Calculated properties

Within harmonic transition-state theory on optB88-vdW//rev-vdW-DF2, the reaction AlH(CH3CH(CH3)O)* → Al(CH3CH(CH3)O)* + H* on Al-terminated Al3Ti(110) (remark: the same calculation in rev-vdW-DF2 missed its lab check on barriers) is found to have a log10 of the forward rate constant in s⁻¹ at 200 °C of 4.7, a log10 of the forward rate constant in s⁻¹ at 300 °C of 6.3, a log10 of the forward rate constant in s⁻¹ at 400 °C of 7.4 and a log₁₀(k_−1/s⁻¹), reverse step, per site with θ = 1 for each reacting adsorbate, T = 300 °C of 10.9.
Within DFT (PBEsol), WSi₂ (I4/mmm, no. 139) (C11b structure, (110)[11̄1] shear at a constant hydrostatic pressure of 8 GPa, other stress components relaxed, stress and strain relative to the hydrostatic state) is found to have a true shear stress at a shear strain of 21% of 30.8 GPa, a true shear stress at a shear strain of 24.5% of 31.5 GPa and a true shear stress at a shear strain of 28% of 30.6 GPa.
A Zn atom (bonded to 4 O; 2.98 Å from the defect) at an O vacancy (charge 0; the missing O was bonded to 4 Zn; nearest metals Zn at 1.5 Å, Zn at 1.5 Å, Zn at 1.8 Å, Ga at 2.9 Å and Zn at 3.0 Å) in amorphous Ga-Zn oxide (Ga:Zn = 1:2) was studied in DFT (r2SCAN) (remark: not checked against measurements; a learned potential made the glass; with the core hole its sign may differ), where its initial-state contribution to the Zn 1s binding energy shift from the average over Zn atoms in the defect-free film equals 0.29 eV and its initial-state contribution to the Zn 1s binding energy shift, referenced to the same atom with no defect present equals 0.21 eV.
A Cu-on-Si substitution in NbSi₂ (P6₂22, no. 180) was studied in PBEsol + defect scattering theory (remark: not checked against measurements), where its direction-averaged residual resistivity per atomic percent in the dilute limit equals 30.2 μΩ cm per at.%.